{"compound": "H2O7P2Zn", "space_group": "C2/c, No. 15", "method": "r²SCAN", "splitting of the top two valence bands [eV]": 0.00}